Simulation summary

Task: estimate the transition-state theory on optB88-vdW//r²SCAN+rVV10 result for the reaction C3H9OSi* + H2O → C3H10OSi + OH* at a full inhibitor layer of (dimethylamino)trimethylsilane (bound by SiMe3(NMe2) + H* → SiC3H9* + C2H7N; 3.4 per nm²) on amorphous TiO2 with 4.1 OH per nm² (1.46 nm² cell, gas at 10 Pa) (remark: r2SCAN+rVV10 missed its lab check on layers' densities and losses; one patch of a glass that a learned potential made).
Answer: Arrhenius activation energy referenced to the adsorbed state at 250 °C 0.67 eV, lg(k/s⁻¹) for the reaction starting from the adsorbed state, 250 °C 4.9, log10 of the back-reaction rate constant in s⁻¹ at 250 °C 12.6 and log10 of the reaction probability at 250 °C -7.0

Task: estimate the LAK on r²SCAN geometries result for an O atom (bonded to 3 Ga; 3.08 Å from the defect) at an O vacancy (charge +2; the missing O was bonded to 1 In and 2 Ga; nearest metals Ga at 1.8 Å, Ga at 2.2 Å, In at 2.7 Å, Ga at 3.5 Å and Ga at 3.5 Å) in non-crystalline In-Ga oxide of metal composition In:Ga = 1:2 (remark: such values missed their lab check; a learned potential made the glass; includes a lasting rearrangement of the glass).
Answer: electric quadrupole coupling constant C_Q of the O-17 nucleus 4.45 MHz

Task: estimate the scalar-relativistic r²SCAN result for a free pair of neutral scandium and gold atoms (lowest of the calculated electronic states).
Answer: energy difference ΔE between the second-lowest and lowest electronic configurations found at a separation of 0.3 Å 0.11 eV, energy difference ΔE between the second-lowest and lowest electronic configurations found at a separation of 0.35 Å 0.99 eV, energy difference ΔE between the second-lowest and lowest electronic configurations found at a separation of 0.45 Å 0.19 eV, energy difference ΔE between the second-lowest and lowest electronic configurations found at a separation of 0.5 Å 0.54 eV, energy difference ΔE between the second-lowest and lowest electronic configurations found at a separation of 0.6 Å 0.26 eV and energy difference ΔE between the second-lowest and lowest electronic configurations found at a separation of 0.7 Å 0.98 eV

Task: estimate the rev-vdW-DF2 result for the reaction PFO* → PO* + F* on Ir(111) (remark: this method missed its lab check).
Answer: forward activation barrier from the adsorbed reactant 0.99 eV

Task: estimate the r²SCAN+rVV10 result for the band of the symmetric N-H stretch of NH2 bonded to Hf and Si (one mode per cell) at the reacting site after the step N-H* + HfCl4 → N-HfCl3* + HCl on NH<sub>2</sub>/H-terminated Si(100)-(2×1) (one of each per dimer, all NH<sub>2</sub> on the same side of the dimer row) (cell area 1.2 nm²) (remark: not checked against measurements; this method's intensities are noisy on Si and Ge, and weak ones by twofold or more; the product may have lower forms).
Answer: I<sub>IR</sub> per cell (E ⊥ surface) 4.9 km/mol

Q: What does DFT (LDA) give for layered hexagonal (held flat) GaN with Y on 16.7% of the cation sites (stress-free, one quasi-random Ga40Y8N48 cell) (remark: not checked against measurements)?
A: The a-axis length is 3.397 Å and the lattice constant c is 4.682 Å.

Q: What does HSE06-D3(BJ)//r²SCAN+rVV10 give for the reaction Mg(C5H5)2(g) + H* → MgC5H5* + C5H6(g) (exchange with a surface group; the molecule's C atom bonds to the surface group's H atom, and the rest of the molecule stays on the surface) at a surface N atom on H-covered In0.25Ga0.75N(000-1) (H on three top atoms in four, 1.11 nm² cell) (remark: not checked against measurements; a higher saddle may lie on the way; a lower path may exist; one random arrangement of the alloy)?
A: The ΔE‡ (from the adsorbed state) is 2.63 eV, the apparent activation energy (TS relative to the separated reactants) is 1.19 eV, the activation energy of the reverse reaction starting from the adsorbed products is 1.85 eV and the overall reaction barrier, maximum energy rise from any state to a subsequent state, including product desorption is 2.63 eV.

Task: estimate the PBE0-D3(BJ)//ωB97X-D3(BJ) result for gaseous TiCl3(OEt) (name: trichloro(ethoxo)titanium) (remark: not checked against measurements).
Answer: vertical ionization potential 10.69 eV, vertical electron affinity (VEA) 1.44 eV, AEA 2.13 eV and vertical detachment energy of the anion 2.72 eV

Task: estimate the DFT (r2SCAN) result for Re substituting for Ag at an intrinsic stacking fault (ISF) on (111) in cubic silver (Fm-3m).
Answer: QTAIM charge of Re in the site adjacent to the fault plane 0.20 e, d<sub>NN</sub>(Re), site closest to fault plane 2.88 Å, Q<sub>Bader</sub>(Re), far from the fault 0.20 e, shortest interatomic distance to Re at a site far from the fault 2.876 Å and relaxation volume at a bulk-like site far from the fault plane -1.9 Å3

Task: estimate the DFT (r2SCAN) result for the complex formed by substitutional Ca on the Al site and substitutional C on the Al site in corundum (alumina) (charge 0, C1 symmetry, atom: the defect's C, with 3 O as neighbours).
Answer: Einstein wavenumber ν̃_E in the stiffest direction with the remaining atoms held fixed 1371 cm⁻¹, Einstein-oscillator wavenumber ν̃_E for one atom vibrating along its second-stiffest axis in an otherwise rigid lattice 1181 cm⁻¹ and lowest vibrational wavenumber from the single-atom partial Hessian (all other atoms frozen) 704 cm⁻¹

Task: estimate the LAK on r²SCAN geometries result for a Ga atom (bonded to 4 O; 2.84 Å from the defect) at an O vacancy holding one H (charge -1; as H on metal; the missing O was bonded to 3 Ga; nearest metals Ga at 1.1 Å, Ga at 1.6 Å, Ga at 2.5 Å, Ga at 3.1 Å and Ga at 3.4 Å) in Ga<sub>2</sub>O<sub>3</sub> with an amorphous structure (remark: such values missed their lab check; a learned potential made the glass; metals trap two of the electrons, and in HSE06 such forms are almost never as stable as charge +1).
Answer: ⁷¹Ga quadrupole coupling C_Q (eQV_zz/h) -19.7 MHz

Q: What does RPBE on r²SCAN+rVV10 geometries give for a short-circuited Rh(001)/BaTiO<sub>3</sub>(001)/Rh(001) capacitor with a tetragonal P4mm film (17 cation planes thick, ending in TiO2, fcc Rh strained to fit the film, abrupt single-domain model) (remark: the same calculation in r2SCAN+rVV10 missed its lab check; carriers spilled into the film in r2SCAN+rVV10, so barriers and fields reflect a pinned band edge, not the interface; includes any change in the interface's bonding)?
A: The change in electron Schottky barrier height on polarization reversal (P away from minus toward the electrode) is 0.56 eV.

Q: What does HSE06 ΔSCF give for a Zn atom (bonded to 3 O at 1.86 to 1.94 Å; 3.4 Å from the defect's centre; 1.8 Å into the amorphous InGaZn4O7 from the interface) at an O vacancy with 2 N in place of 2 O beside it (charge +2; 1.2 Å into the amorphous Al2O3 from the interface) in a stack of amorphous Al2O3 on amorphous InGaZn4O7 (remark: atoms' shifts narrowly missed their lab check; one small model of the interface; includes a wider rearrangement of the stack)?
A: The Zn 2p core-level shift relative to the same atom in the defect-free structure is 0.54 eV.

Q: What does PW6B95-D3(BJ)//ωB97X-D3(BJ) give for the abstraction Pt(CH<sub>3</sub>)<sub>2</sub>(CO)<sub>2</sub>(g) + H(g) → Pt(CH<sub>2</sub>)(CH<sub>3</sub>)(CO)<sub>2</sub>(g) + H<sub>2</sub>(g) (remark: the same calculation in ωB97M-V missed its lab check on transition metals' reaction enthalpies)?
A: The Δ<sub>r</sub>H(298 K) is -26.4 kJ mol⁻¹.

Task: estimate the DFT (r2SCAN) result for substitutional Ni on the Si site in orthorhombic disilicon dinitride oxide (Cmc2<sub>1</sub>) (energetically preferred configuration in each charge state) (remark: the spin is unsure; not checked against measurements).
Answer: relaxation volume ΔV<sub>rel</sub> of the 0 charge state 6.3 Å3

Q: What does r²SCAN+rVV10 give for ferroelectric orthorhombic (Pca2_1) Hf<sub>0.5</sub>Zr<sub>0.5</sub>O<sub>2</sub> with 1.56% uncompensated oxygen vacancies (per O site) ((001) film, +2% epitaxial strain, one Hf<sub>16</sub>Zr<sub>16</sub>O<sub>63</sub> SQS supercell)?
A: The average volume per cation is 34.37 Å3, the average anion off-centering along the polar direction, relative to the fluorite sites is 0.276 Å and the mean in-plane stress (tensile positive) is 8.4 GPa.

Q: What does rev-vdW-DF2 give for B at the Ir(111)/bilayer graphene coincidence interface (1 solute per 0.83 nm², 13:16 surface-cell coincidence, twist 13.9°, graphene strain -0.5% and -0.5%) (remark: not checked against measurements; an idealized interface, with no sites tried inside the graphene)?
A: The min E<sub>seg</sub> vs. interstitial solute in bulk Ir (E<sub>seg</sub> < 0: segregation favored) is -1.17 eV.

Task: estimate the ωB97M-V/SMD//B3LYP-D4 result for the first transition state in the aqueous oxidation of the Si-H bond of Si(GeH3)2F-H (a cluster model of SiGe) by peracetic acid (3 further explicit waters, etchant at 1 mol/L, multistep oxidation; at this point: Si-O forms and 2 H transfers).
Answer: Si-H Wiberg bond order (bond to the leaving group) 0.88, IAO charge on the central Si atom 0.84 e, IAO partial charge of the leaving hydrogen atom -0.17 e and Wiberg bond index of the forming Si–O bond 0.38

Q: What does transition-state theory on rev-vdW-DF2//r²SCAN+rVV10 (no better than guessing on published processes) give for the initial uptake of MoOCl4 after the inhibitor 3-hexyne (100 Pa; a full layer wherever it stays) on bare Mo(110) versus amorphous SiO2 with 4.1 OH per nm² (precursor at 10 Pa) (remark: this method missed its lab check on sticking probabilities; first steps on ideal surfaces, not a film's selectivity; one patch of a glass that a learned potential made; the limits are for a further step that takes 1 s or no time; the slab has a lower form; this approach missed its lab check on selectivity; uptake on Mo(110) is rough)?
A: The lower estimate of log10 of the relative uptake rate, Mo(110) vs. SiO<sub>2</sub>, at T = 250 °C is 0.8, the lower estimate of log10 of the relative uptake rate, Mo(110) vs. SiO<sub>2</sub>, at T = 400 °C is -2.2, the lower estimate of log10 of the relative uptake rate, Mo(110) vs. SiO<sub>2</sub>, at T = 550 °C is -4.1, the maximum log10 ratio of uptake rates, Mo(110) over SiO<sub>2</sub>, at 250 °C (upper bound) is 2.3, the maximum log10 ratio of uptake rates, Mo(110) over SiO<sub>2</sub>, at 400 °C (upper bound) is 2.9 and the maximum log10 ratio of uptake rates, Mo(110) over SiO<sub>2</sub>, at 550 °C (upper bound) is 3.2.

Task: estimate the r²SCAN+rVV10 result for the reaction Si-O + NH3 → Si-NH2 + H-O of one molecule with one Si-O bond in low-k organosilicate glass (SiCOH) with a 1:3 CH3:Si ratio (Si<sub>30</sub>C<sub>10</sub>O<sub>55</sub>H<sub>30</sub> supercell) (for cleavage of one 1.62 Å bond selected for a low transition-state energy, where the attacked Si has 4 O neighbors and the departing O has 2 Si neighbors, with an Si–O–Si angle of 122°) (remark: this method missed its lab check on reaction energies; the glass is a bond-switching model).
Answer: E(product) − E(empty glass) − E(free molecule) 0.18 eV

Q: What does r²SCAN-D4/SMD//B3LYP-D4 give for the aqueous cleavage of the B-N bond of B(OH)2-NHBH2 (a cluster model of boron nitride) by HF (3 additional explicit H₂O, etchant at 1 mol L⁻¹, associative reaction path) (remark: this method missed its lab check)?
A: The G(reactant complex) − G(separated reactants) at 25 °C is 19.8 kJ mol⁻¹, the first transition-state free energy with respect to infinitely separated reactants (boron–fluorine bond formation and hydrogen transfer, 25 °C) is 51.9 kJ mol⁻¹, the ΔG of the first intermediate (adduct) vs. separated reactants at 25 °C is 31.5 kJ mol⁻¹, the ΔG of TS2 vs. separated reactants (H transfer, 25 °C) is 57.2 kJ mol⁻¹, the ΔG(IM2) relative to isolated reactants (adduct, T = 25 °C) is 42.9 kJ mol⁻¹ and the free energy of the product complex with respect to the isolated reactants at 25 °C is -17.5 kJ mol⁻¹.

Task: estimate the PBE0-D3(BJ)//ωB97X-D3(BJ) result for the gas-phase dipolar dissociation e⁻ + La(SH) → La⁺ + SH⁻ + e⁻ (remark: not checked against measurements; an atom's spin-orbit lowering may be too small).
Answer: thermodynamic energy threshold E<sub>thr</sub> at 0 K 7.12 eV

Q: What does ωB97X-D3(BJ) give for gaseous Sb(vinyl)3 (name: trivinylantimony)?
A: The Sb(center)–C(ligand) distance is 2.123 Å, the minimum C-Sb-C angle is 94 degrees and the maximum bond angle θ(C-Sb-C) is 96 degrees.

Task: estimate the HSE06 on r²SCAN geometries result for substitutional Si on the As site at the As-core vacancy-type Frank partial in cubic gallium arsenide (F-43m) (b = 1/3⟨111⟩, ξ = ⟨110⟩, SF plane (111), best core geometry from the search, supercell length 16.0 Å per defect along the line) (remark: not checked against measurements).
Answer: lowest-formation-energy charge state in the dislocation core, E<sub>F</sub> at midgap -1 e and most stable charge state in the bulk with the Fermi level at mid-gap -1 e